β-Si3N4(0001) with 6.0 NH2 and 6.0 NH per nm², Ni atom (in C5H5Ni; bonded to 2 C, and to 3 N of the surface) of the adsorbed product of the step N-H* + NiCp2 → N-Ni(C5H5)* + CpH, coverage 0.67 per nm²; r2SCAN+rVV10 (remark: the product may have lower forms); minimum Ni–C bond length 2.09 Å; longest Ni–C bond length 2.31 Å; distance from Ni to the nearest surface N atom 1.88 Å; max. Ni-N bond length (adsorbate-substrate) 1.95 Å; height relative to the topmost heavy atom of the surface before adsorption 0.1 Å